Within PBEsol+SOC, monoclinic MnSb4Se7 (C2/m, #12) (remark: not the ground state) is found to have a maximum site-projected spin moment of 4.148 μ_B and a maximum on-site orbital magnetic moment (absolute value) of 0.016 μ_B.
A substitutional C impurity at the O site (C_O) (site 1 of 2) in orthorhombic perovskite SrZrO3 (Pnma, #62) (1 in every 24 substituted) was studied in r²SCAN (remark: doubtful: two programs disagree under PBEsol), where its maximum site-projected spin moment equals 1.173 μ_B.
Within HSE06, a (001)-oriented surface of monoclinic Ca3Co4Ga2 (C2/m, #12) (7.7 Å thick) is found to have a maximum site-projected spin moment of 1.883 μ_B.
A substitutional P impurity at the Se site (P_Se) in tetragonal Ba3In2O5Se (P4/mmm, #123) (1 in every 4 substituted) was studied in SOGGA (remark: doubtful: differences from other cells or methods may come from unequal k-meshes, smearings or other settings), where its maximum site-projected spin moment equals 0.301 μ_B.